{"formula": "La2O3", "sg": "R-3c", "xc": "DFT-r2SCAN", "hole self-trapping energy [eV]": 0.30, "depth of the self-trapped hole's level [eV]": 1.11}
{"formula": "SiHSeF", "sg": "#6", "xc": "r²SCAN+rVV10", "hole self-trapping energy [eV]": 0.26, "depth of the self-trapped hole's level [eV]": 0.83}